Computed values

r²SCAN+rVV10 run on RbCaSbS4 (P21/m) finished: mean Bader charge (Rb) = 0.85 e, mean Bader charge (Ca) = 1.56 e, mean Bader charge (Sb) = 1.64 e, mean Bader charge (S) = -1.01 e
DFT (r2SCAN) run on Ti2Ni2Sb (P4/mbm) finished: mean Bader charge (Ti) = 1.38 e, mean Bader charge (Ni) = -1.07 e, mean Bader charge (Sb) = -0.62 e
r²SCAN+rVV10 run on TlInAl2Br8 (R-3) finished: mean Bader charge (Tl) = 0.78 e, mean Bader charge (In) = 0.78 e, mean Bader charge (Al) = 2.36 e, mean Bader charge (Br) = -0.79 e
DFT (r2SCAN) run on Sr3In2Ge2 (Immm) finished: mean Bader charge (Sr) = 1.35 e, mean Bader charge (In) = -0.55 e, mean Bader charge (Ge) = -1.47 e
r²SCAN+rVV10 run on LiTl2SnBr5 (Cmc21) finished: mean Bader charge (Li) = 0.89 e, mean Bader charge (Tl) = 0.69 e, mean Bader charge (Sn) = 1.18 e, mean Bader charge (Br) = -0.69 e
r²SCAN+rVV10 run on BaAg2GeSeS3 (Cm) finished: mean Bader charge (Ag) = 0.38 e, mean Bader charge (Ba) = 1.51 e, mean Bader charge (Ge) = 1.34 e, mean Bader charge (Se) = -0.80 e, mean Bader charge (S) = -0.94 e
DFT (r2SCAN) run on V8Ga41 (R-3) finished: mean Bader charge (V) = 0.74 e, mean Bader charge (Ga) = -0.14 e
DFT (r2SCAN) run on Hf4VFe5 (P4/mmm) finished: mean Bader charge (Hf) = 1.27 e, mean Bader charge (V) = 0.77 e, mean Bader charge (Fe) = -1.17 e
r²SCAN+rVV10 run on Cs3ScU2Te6 (C2/m) finished: mean Bader charge (Cs) = 0.75 e, mean Bader charge (Sc) = 1.72 e, mean Bader charge (U) = 1.72 e, mean Bader charge (Te) = -1.24 e
DFT (r2SCAN) run on Pd3Ag (I4/mmm) finished: mean Bader charge (Pd) = -0.05 e, mean Bader charge (Ag) = 0.15 e
DFT (r2SCAN) run on FeNi2Al4 (R-3m) finished: mean Bader charge (Fe) = -1.33 e, mean Bader charge (Ni) = -2.78 e, mean Bader charge (Al) = 1.72 e
DFT (r2SCAN) run on AgZnScF6 (P-31c) finished: mean Bader charge (Ag) = 0.83 e, mean Bader charge (Zn) = 1.52 e, mean Bader charge (Sc) = 2.24 e, mean Bader charge (F) = -0.77 e